Calculations on CdHgZnS₃ (space group Imm2) with PW91 yield a calculated minimum direct band gap of 0.774 eV.

With r2SCAN, we obtain for In₂GaTe₂Se (space group Immm) (under 1 GPa pressure) a maximum first-shell Se–neighbour separation r_max of 3.031 Å and a (V − V0)/V0 of -1.899 %.